Computed values

crystal, symmetry, case, method, remark, result
HfN (hafnium(III) nitride), Fm-3m, "vacancy-assisted Pt migration, substituting for Hf, as a complex with a vacant Hf site", DFT (r2SCAN), -, "Bader charge of Pt in the lowest-energy configuration -0.13 e; magnetic moment of Pt in the lowest-energy state 0.0 μB; defect-induced volume change upon relaxation, lowest-energy state 4.4 Å3; closest Pt-N contact in the lowest-energy structure 1.99 Å"
"lone platinum adatom on suspended monolayer 1H-WSe2 with one W and three of its coordinating Se atoms missing, cut from the upper surface", -, "in its adsorbed configuration, reached from the upper face", r2SCAN+rVV10, -, electrons lost by Pt according to Bader charge analysis -0.39 e; Hirshfeld magnetic moment of Pt 0.00 μB; M_tot 0 μB; shortest Pt-Se distance 2.43 Å; shortest Pt-W distance 2.87 Å
"one Pt atom adsorbed on a freestanding 1H-MoS2 monolayer bearing one upper-surface V_S, at 2% biaxial tension", -, "in its adsorbed configuration, reached from the upper face", r2SCAN+rVV10, -, electrons lost by Pt according to Bader charge analysis -0.42 e; Hirshfeld magnetic moment of Pt 0.00 μB; M_tot 0 μB; shortest Pt-Mo distance 2.61 Å
Ag, Fm-3m, Pt on Ag's site at the top of the slip by 1/6[11-2] on (111), DFT (r2SCAN), -, "Bader charge on Pt at the site closest to the fault plane -0.53 e; shortest interatomic distance from Pt at the site adjacent to the fault plane (closest site) 2.816 Å; platinum Bader net charge away from the fault (bulk-like site) -0.53 e; distance between Pt and its closest neighboring atom, far from the fault 2.88 Å; relaxation volume Ω_rel in the bulk-like region distant from the fault -3.0 Å3"
Pt adatom on free-standing single-layer hexagonal BN with an SW defect, -, "in its adsorbed configuration, reached from the upper face", r2SCAN+rVV10, the atom heals the defect, electrons lost by Pt according to Bader charge analysis -0.10 e; Hirshfeld magnetic moment of Pt 0.00 μB; M_tot 0 μB; shortest Pt-N distance 2.00 Å
TiC (titanium(IV) carbide), Fm-3m, "vacancy-assisted Pt migration, substituting for C, as a complex with a vacant C site", DFT (r2SCAN), -, "Q_B(Pt, TS) from Bader charge analysis -1.02 e; magnetic moment of Pt at the transition state 0.0 μB; relaxation volume at the saddle point 21.9 Å3; nearest platinum-carbon distance at the transition state 2.13 Å; nearest platinum-titanium distance at the transition state 2.34 Å"
bare Ru(0001) slab, -, "Pt atom (bonded to 6 C, and to Ru of the surface) of intact adsorbed Pt(MeCp)Me3, surface coverage 0.99 nm⁻²", r2SCAN on r2SCAN+rVV10 geometries, "partly dissociated, with a bond stretched by over 18%; at best metastable, as a reacted form is lower", "Pt Bader charge (ground state) 0.34 e; Bader charge of Pt with the core hole (hole charge included) 0.30 e; ΔN_Bader of the adsorbate (core-hole state minus ground state, overestimates charge transfer) 0.89"
TiAlN2, I41/amd, "Pt migration by the vacancy mechanism, an ordered alloy, on N's site, paired with a vacancy of N", DFT (r2SCAN), -, "Bader charge of Pt in the lowest-energy configuration -2.27 e; magnetic moment of Pt in the lowest-energy state 0.0 μB; defect-induced volume change upon relaxation, lowest-energy state 17.6 Å3; closest Pt-Al contact in the lowest-energy structure 2.20 Å; closest Pt-Ti contact in the lowest-energy structure 2.33 Å; closest Pt-N contact in the lowest-energy structure 2.80 Å"
TaSi2, P6222, "Pt migration by the vacancy mechanism, on Si's site, paired with a vacancy of Si", DFT (r2SCAN), -, "Q_B(Pt, TS) from Bader charge analysis -1.25 e; magnetic moment of Pt at the transition state 0.0 μB; relaxation volume at the saddle point 2.4 Å3; nearest platinum-silicon distance at the transition state 2.46 Å; nearest platinum-tantalum distance at the transition state 2.61 Å"
ZrN (zirconium(III) nitride), Fm-3m, "vacancy-assisted Pt migration, substituting for N, as a complex with a vacant N site", DFT (r2SCAN), -, "Bader charge of Pt in the lowest-energy configuration -1.80 e; magnetic moment of Pt in the lowest-energy state 0.0 μB; defect-induced volume change upon relaxation, lowest-energy state 17.6 Å3; closest Pt-Zr contact in the lowest-energy structure 2.50 Å"
Pt adatom on substrate-free graphene with a nanopore of four missing atoms (one C and its three nearest neighbours), -, adatom at its binding site, r2SCAN+rVV10, -, electrons lost by Pt according to Bader charge analysis 0.44 e; Hirshfeld magnetic moment of Pt 0.00 μB; M_tot 0 μB; shortest Pt-C distance 2.06 Å
Ir (iridium), Fm-3m, Pt substituting for Ir at the (111) coherent twin boundary, DFT (r2SCAN), -, "Bader charge on Pt at the site closest to the fault plane -0.19 e; shortest interatomic distance from Pt at the site adjacent to the fault plane (closest site) 2.737 Å; platinum Bader net charge away from the fault (bulk-like site) -0.17 e; distance between Pt and its closest neighboring atom, far from the fault 2.74 Å; relaxation volume Ω_rel in the bulk-like region distant from the fault 1.0 Å3"
added Pt atom in a-Ta4N5, -, "relaxed from the largest voids, site-averaged", DFT (r2SCAN), a learned potential made the glass, "Bader effective charge of Pt at its stable site, positive for electron loss -0.92 e; atomic volume of Pt at its relaxed site from Bader analysis 21.1 Å3; magnetic moment of Pt at rest 0.0 μB; nearest-neighbour distance from Pt at its equilibrium position 2.34 Å"
one Pt atom on free-standing monolayer InSe with one Se vacancy in the upper face, -, where it lands from above, r2SCAN+rVV10, -, electrons lost by Pt according to Bader charge analysis -0.71 e; Hirshfeld magnetic moment of Pt 0.00 μB; M_tot 0 μB; shortest Pt-In distance 2.59 Å
Pt single atom + V_Se(top) in free-standing GaSe monolayer, -, adsorption site on approach from below, r2SCAN+rVV10, -, electrons lost by Pt according to Bader charge analysis -0.45 e; Hirshfeld magnetic moment of Pt 0.00 μB; M_tot 0 μB; shortest Pt-Ga distance 2.34 Å; shortest Pt-Se distance 2.40 Å
InGaZnO4 (indium gallium zinc oxide), P2/m, "Pt dopant on a Ga site (Pt(Ga)), Ga and Zn ordered in rows, charge +1, atom: Pt with 5 O at 1.97 to 2.05 Å, part of the defect", DFT (r2SCAN), -, net Bader charge on Pt in the ground state 1.40 e
bare Pt(111), -, "surface Pt atom (bonded to 9 Pt, and to N of the adsorbate; 0.2 Å above the adsorbate-free surface's top heavy atom; one of 2 alike) beside the adsorbed product of the step SiMe3(NMe2) → SiMe3* + NMe2*, coverage 0.94 per nm²", r2SCAN on r2SCAN+rVV10 geometries, the program warned about the relaxation's electronic state; the product may have lower forms, Pt Bader charge (ground state) 0.12 e; Bader charge of Pt with the core hole (hole charge included) 0.15 e; spread of the Pt 4f7/2 initial-state shifts across like atoms (highest minus lowest) 0.06 eV
single Pt atom on freestanding pristine monolayer 1H-NbS2, -, adatom at its binding site, rev-vdW-DF2, -, electrons lost by Pt according to Bader charge analysis 0.14 e; Hirshfeld magnetic moment of Pt 0.00 μB; M_tot 0 μB; shortest Pt-S distance 2.33 Å; shortest Pt-Nb distance 2.77 Å
added Pt atom in a-Ta2N, -, "relaxed from the largest voids, site-averaged", DFT (r2SCAN), a learned potential made the glass, "Bader effective charge of Pt at its stable site, positive for electron loss -1.57 e; atomic volume of Pt at its relaxed site from Bader analysis 22.2 Å3; magnetic moment of Pt at rest 0.0 μB; nearest-neighbour distance from Pt at its equilibrium position 2.57 Å"
clean CoSi2(111) surface with Si–Co–Si trilayer termination, -, "Pt atom (bonded to 8 C) of intact adsorbed Pt(MeCp)Me3, surface coverage 0.91 nm⁻²", r2SCAN on r2SCAN+rVV10 geometries, "a charge-transfer final state, so the main line may lie higher", "Bader charge of Pt with the core hole (hole charge included) 0.43 e; ΔN_Bader of the adsorbate (core-hole state minus ground state, overestimates charge transfer) 0.78"
RuAl (ruthenium monoaluminide), Pm-3m, "vacancy-assisted Pt migration, substituting for Al, as a complex with a vacant Al site", DFT (r2SCAN), a structure wasn't relaxed in its final electronic state, "Q_B(Pt, TS) from Bader charge analysis -1.89 e; magnetic moment of Pt at the transition state 0.0 μB; relaxation volume at the saddle point 4.8 Å3; nearest platinum-aluminum distance at the transition state 2.56 Å; nearest platinum-ruthenium distance at the transition state 2.63 Å"
single Pt atom on freestanding pristine monolayer 1H-TaS2, -, adatom at its binding site, rev-vdW-DF2, -, electrons lost by Pt according to Bader charge analysis 0.11 e; Hirshfeld magnetic moment of Pt 0.00 μB; M_tot 0 μB; shortest Pt-S distance 2.34 Å; shortest Pt-Ta distance 2.77 Å